Calculated properties

compound	symmetry	case	functional	volume [Å³ per atom]
WMo3S3Te5	Pm	at 4 GPa	rev-vdW-DF2	21.2
AuNaO	#123	-	SevenNet-l3i5 (machine-learned potential)	16.0